DFT results

According to r2SCAN meta-GGA, hexagonal SrPtZn4 (P-6m2) has a mass density of 8.23 g/cm³, a ΔE vs. competing phases of 44 meV atom⁻¹, a cohesive energy Ec of 2.67 eV/atom and a D(EF) of 0.51 per eV per atom. According to r2SCAN meta-GGA, AgSn2Sb3 (P-3m1) has a mass density of 7.28 g/cm³, a ΔE vs. competing phases of 103 meV atom⁻¹, a cohesive energy Ec of 2.75 eV/atom and a D(EF) of 0.55 per eV per atom. According to r2SCAN meta-GGA, orthorhombic ReP3 (Pnma) has a formation energy from the elements of -0.4 eV/atom. According to r2SCAN+rVV10, the (010) surface of Li2CdSnSe4 (Pmn21) has an ionization potential (IP) of 6.0 eV.